Computed values

## rhombohedral AuScO (R-3m, no. 166)
DFT (r2SCAN) results
density: 9.12 g/cm³
energy above competing phases: 144 meV/atom
cohesive energy: 5.74 eV/atom

## monoclinic AuSnF3 (P21/m, no. 11)
r2SCAN+rVV10 results
magnetic moment: 0.00 μB per atom

## monoclinic Y2ZnGeO6 (C2, no. 5)
DFT (r2SCAN) results
density: 5.49 g/cm³
energy above competing phases: 24 meV/atom
cohesive energy: 5.91 eV/atom

## (10-1) monoclinic Li2Mn3Si3O10 surface (C2/c, no. 15)
DFT (r2SCAN) results
surface energy: 0.80 J/m²